First-principles data

When polar o-HfO<sub>2</sub> (011) (bulk Pmn2_1, free-standing slab, 5 cation layers) (indexed on a 3.4 × 5.1 × 3.8 Å cell, 1×2 cell, with 1 × (O²⁻ added on the positive face and O²⁻ taken off on the negative face) per 87 Å² cell) is calculated with one-shot HSE06 on r2SCAN+rVV10 orbitals and geometries (remark: this method missed its lab check; it may have no barrier to the lower form; only metastable; the k-mesh can miss a band edge), the ionisation energy I from bulk E<sub>v</sub> at the surface with positive bound charge is 8.13 eV and the IE from the bulk valence band edge (P⁻ face) is 8.67 eV. When an unsupported 6-cation-layer Hf<sub>0.5</sub>Zr<sub>0.5</sub>O<sub>2</sub> (001) slab cleaved from the monoclinic P21/c phase (alternating Hf and Zr planes, 2 O replaced by NH per 27 Å² cell on each surface) is calculated with r2SCAN+rVV10 (remark: the same calculation in HSE06 missed its lab check; sensitive to the arrangement of H; the k-mesh can miss a band edge), the bulk-based ionization potential (IP) of the surface with higher E<sub>vac</sub> is 6.22 eV and the bulk-referenced ionization potential on the side with the lower vacuum level is 5.81 eV. We ran r2SCAN+rVV10 on a freestanding (010)-oriented antipolar Pbca ZrO<sub>2</sub> thin film with a thickness of 6 cation layers (indexing cell: 10.1 × 5.3 × 5.1 Å, in-plane lattice: relaxed, reference area: as cut, surfaces: bare) (remark: not checked against measurements; the k-mesh can miss a band edge) and found that its ionization energy averaged over both surfaces is 8.13 eV, its mean of the top- and bottom-surface EAs is 4.50 eV and its calculated energy band gap (counting any surface states) is 3.6 eV.